DFT results

## hexagonal Sb2Te in P-3m1, +1.6% uniaxial strain along [1-100], other dimensions held
TM results
calculated band-gap energy: 0.00 eV